Computed values

HSE06 at r2SCAN's lattice run on alpha-quartz silicon(IV) oxide (P3221), F(O)-Vac(Si), charge state -2, C1 symmetry finished: length of the defect's F-Si bond = 1.562 angstrom
PBEsol at r2SCAN's lattice run on elemental silicon (Si), Te(Si)-F(i), C3v-symmetric defect, net charge +1 finished: defect bond length d_F-Si from a single-k-point calculation in the 64-site supercell = 1.733 angstrom
PBEsol at r2SCAN's lattice run on 4H-carborundum (P63mc), F(C)-P(C), 4H polytype, 0 charge state, C1 symmetry (remark: the structure may be metastable in r2SCAN) finished: length of the defect's F-Si bond = 1.628 angstrom